Calculated properties

Rh$_{6}$Sn$_{4}$B (space group P6$_{3}$/mmc) was studied in r²SCAN, for the best-conducting or the mean polarisation, where its interband onset energy (interband ε₂ = 1, best-conducting or average polarisation) equals 0.32 eV. BiMn$_{2}$O$_{6}$ (space group P$\bar{3}$1m) was studied in r²SCAN, for the best-conducting or the mean polarisation, where its interband onset energy (interband ε₂ = 1, best-conducting or average polarisation) equals 0.37 eV. Sr3Ge2N2 (space group P21/m) was studied in r²SCAN, for the best-conducting or the mean polarisation, where its interband onset energy (interband ε₂ = 1, best-conducting or average polarisation) equals 1.71 eV and its lowest plasmon energy for the most conductive or the average polarisation equals 1.32 eV. Within r²SCAN, for the best-conducting or the mean polarisation, Cu2HfIn (space group Fm-3m) is found to have an interband onset energy (interband ε₂ = 1, best-conducting or average polarisation) of 0.43 eV. Sc4CP2 (space group R-3m) was studied in r²SCAN, for the best-conducting or the mean polarisation, where its interband onset energy (interband ε₂ = 1, best-conducting or average polarisation) equals 0.31 eV. La$_{5}$S$_{7}$ (space group C2/m) was studied in r²SCAN, for the best-conducting or the mean polarisation, where its interband onset energy (interband ε₂ = 1, best-conducting or average polarisation) equals 2.10 eV and its lowest plasmon energy for the most conductive or the average polarisation equals 1.05 eV. Ca$_{4}$LaTe$_{5}$ (space group I4/mmm) was studied in r²SCAN, for the best-conducting or the mean polarisation, where its interband onset energy (interband ε₂ = 1, best-conducting or average polarisation) equals 1.32 eV and its lowest plasmon energy for the most conductive or the average polarisation equals 0.97 eV. Within r²SCAN, for the best-conducting or the mean polarisation, Zr4C3N (space group R-3m) is found to have an interband onset energy (interband ε₂ = 1, best-conducting or average polarisation) of 0.30 eV. LiLa$_{3}$Se$_{4}$ (space group Pm$\bar{3}$m) (wavelength: 633, thickness: 10) was studied in PBEsol, for the best-conducting or the mean polarisation, where its interband onset energy (interband ε₂ = 1, best-conducting or average polarisation) equals 1.02 eV. cubic perovskite barium bismuthate was studied in r²SCAN, for the best-conducting or the mean polarisation, where its interband onset energy (interband ε₂ = 1, best-conducting or average polarisation) equals 2.73 eV and its lowest plasmon energy for the most conductive or the average polarisation equals 1.80 eV. Within r²SCAN, for the best-conducting or the mean polarisation, SmAu2Si2 (samarium gold silicide) (space group I4/mmm, No. 139) (wavelength: 450, thickness: 10) is found to have an interband onset energy (interband ε₂ = 1, best-conducting or average polarisation) of 0.31 eV. Y$_{3}$S$_{4}$ (space group R3m) was studied in r²SCAN, for the best-conducting or the mean polarisation, where its interband onset energy (interband ε₂ = 1, best-conducting or average polarisation) equals 1.23 eV and its lowest plasmon energy for the most conductive or the average polarisation equals 1.22 eV. Within r²SCAN, for the best-conducting or the mean polarisation, CuAu-I-type platinum manganese is found to have an interband onset energy (interband ε₂ = 1, best-conducting or average polarisation) of 0.43 eV. antiperovskite Ca$_{3}$GeN (wavelength: 633, thickness: 10) was studied in PBEsol, for the best-conducting or the mean polarisation, where its interband onset energy (interband ε₂ = 1, best-conducting or average polarisation) equals 0.35 eV. Within r²SCAN, for the best-conducting or the mean polarisation, Ho3TlN (holmium thallium nitride) (space group Pm-3m, No. 221) is found to have an interband onset energy (interband ε₂ = 1, best-conducting or average polarisation) of 0.97 eV and a lowest plasmon energy for the most conductive or the average polarisation of 0.73 eV. BaAgO$_{2}$ (space group P4/mmm) was studied in r²SCAN, for the best-conducting or the mean polarisation, where its interband onset energy (interband ε₂ = 1, best-conducting or average polarisation) equals 1.44 eV and its lowest plasmon energy for the most conductive or the average polarisation equals 2.37 eV.